Simulation summary

| Compound | System | Functional | Zr-O Wiberg bond order (bond to the leaving group) | IAO net charge q(Zr) of the central atom [e] | IAO partial charge of the leaving oxygen atom [e] |
|---|---|---|---|---|---|
| second TS of aqueous Zr–O bond scission by the HF/H3O⁺ pair in ZrF3-OZr(OH)3 (a molecular model of ZrO2) | 3 further explicit waters, etchant at 1 mol/L, its parts already together, a path on which the metal first binds the new group; at this point: Zr-O breaks | ωB97M-V/SMD//B3LYP-D4 | 0.08 | 1.91 | -0.80 |
| the third transition state in the aqueous cleavage of the Zr-O bond of Zr(OH)3-OZr(OH)3 (a cluster model of ZrO2) by F⁻ | 2 further explicit waters, etchant at 1 mol/L, a path on which the metal first binds the new group; at this point: Zr-O breaks | ωB97M-V/SMD//B3LYP-D4 | 0.05 | 1.78 | -0.89 |